| formula | symmetry | case | method | mean distance from O to 3 Mo neighbours (for the defect's O) [Å] | mean distance from F to 2 Mo neighbours (for the defect's F) [Å] |
|---|---|---|---|---|---|
| 2H-molybdenum disulfide | P6$_3$/mmc | complex formed by O replacing S and F replacing S, 2H structure with measured lattice constants, Cs-symmetric defect in charge state -1 | HSE06 hybrid DFT | 2.033 | 2.123 |